| formula | case | theory | remark | result |
|---|---|---|---|---|
| protolytic elimination of HCl from Nb(CH3)3Cl2 + HI to form Nb(CH3)3ClI in the gas phase | - | ωB97X-D3(BJ) | - | reaction entropy at 298 K and 1 bar 5.0 J/(mol K); zero-point contribution to the reaction enthalpy 2.0 kJ/mol |
| the gas-phase reaction Ru(cyclo[CHCHCHCHN])(EtCp) + Si(CH3)(OSiH3)3 → Ru(cyclo[CHCHCHCHN])(CH3) + Si(OSiH3)3(cyclo[C(CH2CH3)CHCHCHCH]) | second reactant: a molecular model of a methyl; surface modeled: a low-k organosilicate | ωB97X-D3(BJ) | - | reaction entropy at 298 K and 1 bar 21.7 J/(mol K); zero-point contribution to the reaction enthalpy -9.8 kJ/mol |
| the gas-phase ligand exchange MoHF5 + AlH3 → MoH2F4 + AlH2F | - | ωB97X-D3(BJ) | a species has a lower, rearranged form | reaction entropy at 298 K and 1 bar 17.7 J/(mol K); zero-point contribution to the reaction enthalpy 2.9 kJ/mol |
| gas-phase protolysis Ni(tmeda)ClF + HF → Ni(tmeda)F2 + HCl | tmeda: tetramethylethylenediamine | ωB97X-D3(BJ) | - | reaction entropy at 298 K and 1 bar 3.0 J/(mol K); zero-point contribution to the reaction enthalpy -6.1 kJ/mol |
| protolytic elimination of HCl from HfH3Cl + H2 to form HfH4 in the gas phase | - | ωB97X-D3(BJ) | - | reaction entropy at 298 K and 1 bar 8.9 J/(mol K); zero-point contribution to the reaction enthalpy 1.8 kJ/mol |
| vapor-phase conversion of RuH(O)F3 and AlH3 into RuH2(O)F2 and AlH2F by exchange of ligands | - | ωB97X-D3(BJ) | a species has a lower, rearranged form | reaction entropy at 298 K and 1 bar 16.8 J/(mol K); zero-point contribution to the reaction enthalpy 4.5 kJ/mol |
| gas-phase ligand exchange Pt(CH3)3Cp + SiH3N(CH3)2 → Pt(N(CH3)2)(CH3)2Cp + SiH3CH3 | - | ωB97X-D3(BJ) | - | reaction entropy at 298 K and 1 bar -50.6 J/(mol K); zero-point contribution to the reaction enthalpy -0.5 kJ/mol |
| gas-phase reaction Hf(CH3)2Cp2 + SiH(OSiH3)3 → Hf(Si(OSiH3)3)(CH3)2Cp + CpH | second reactant: a molecular model of a hydride; surface modeled: silica | ωB97X-D3(BJ) | the new group bends back onto the metal, which a surface may not allow | reaction entropy at 298 K and 1 bar 15.6 J/(mol K); zero-point contribution to the reaction enthalpy -5.5 kJ/mol |
| vapor-phase conversion of SiH2Br2 and BH3 into SiH3Br and BH2Br by exchange of ligands | - | ωB97X-D3(BJ) | - | reaction entropy at 298 K and 1 bar 10.4 J/(mol K); zero-point contribution to the reaction enthalpy 1.9 kJ/mol |
| the gas-phase ligand exchange YCl3 + SiH2Cl2 → YHCl2 + SiHCl3 | - | ωB97X-D3(BJ) | - | reaction entropy at 298 K and 1 bar 8.2 J/(mol K); zero-point contribution to the reaction enthalpy -7.6 kJ/mol |
| gas-phase abstraction MoHCp(CO)3 + NH2 → MoCp(CO)3 + NH3 | - | ωB97X-D3(BJ) | - | reaction entropy at 298 K and 1 bar 13.0 J/(mol K); zero-point contribution to the reaction enthalpy 18.2 kJ/mol |
| vapor-phase conversion of TaBr5 and TiCl4 into TaBr4Cl and TiBrCl3 by exchange of ligands | - | ωB97X-D3(BJ) | - | reaction entropy at 298 K and 1 bar 18.0 J/(mol K); zero-point contribution to the reaction enthalpy 0.2 kJ/mol |
| gas-phase reaction MoO2Br2 + Si(OSiH3)3 → MoOBr2 + Si(O)(OSiH3)3 | second reactant: a molecular model of an E′ centre, which is a threefold Si with an unpaired electron; surface modeled: silica | ωB97X-D3(BJ) | the pair has a much lower bound form, so the molecule may stay on the site instead | reaction entropy at 298 K and 1 bar 29.9 J/(mol K) |
| silyl-transfer reaction MoOF4 + Si2Cl6 → MoO(SiCl3)F3 + SiCl3F in the gas phase | - | ωB97X-D3(BJ) | - | reaction entropy at 298 K and 1 bar 18.2 J/(mol K); zero-point contribution to the reaction enthalpy 0.4 kJ/mol |
| the gas-phase ligand exchange Pt(CH3)3Cp + AlH3 → PtH(CH3)3 + AlH2Cp | - | ωB97X-D3(BJ) | a species has a lower, rearranged form | reaction entropy at 298 K and 1 bar 41.5 J/(mol K) |
| gas-phase ligand exchange MoH2Cp2 + Al(CH3)3 → MoH2(CH3)Cp + Al(CH3)2Cp | - | ωB97X-D3(BJ) | - | reaction entropy at 298 K and 1 bar 40.2 J/(mol K) |